formula & space group & case & method & computed min. direct gap [eV] & experimental value \\
\hline
rock salt SrS & Fm-3m & on the r2SCAN+rVV10 structure & G0W0 from r²SCAN, plus r²SCAN's shift by spin-orbit coupling & 4.87 & smallest direct gap = 4.83 eV (NaCl structure, 2 K, at X) \\